VWCl6 [P-31m] by r2SCAN+U+rVV10 → bulk modulus B 17 GPa
Cd3In [R-3m] by r2SCAN+rVV10 → bulk modulus B 54 GPa
trirutile CoTa₂O₆ by r2SCAN+U → bulk modulus B 207 GPa
B2 V3 [P4/mbm] by r²SCAN → bulk modulus B 270 GPa
Mg3 N7 Zr4 [Cmmm] by r2SCAN+rVV10 → bulk modulus B 217 GPa
CsTa6S8 [P-6] by PBEsol → bulk modulus B 121 GPa
Mg2 Ni3 O8 [P6₃mc] by r2SCAN+U → bulk modulus B 163 GPa
Bi1 Ca4 La1 O12 Ta2 [R3] by r²SCAN → bulk modulus B 119 GPa
Y3Se4 [Pm-3m] by r2SCAN+rVV10 → bulk modulus B 76 GPa
C1 Cu1 Ta2 [P6₃/mmc] by PBEsol → bulk modulus B 217 GPa
Ca1 Li3 N4 O12 Y12 [Im3̄m] by r²SCAN → bulk modulus B 154 GPa
Ta3BC2 [P-3m1] by r²SCAN → bulk modulus B 313 GPa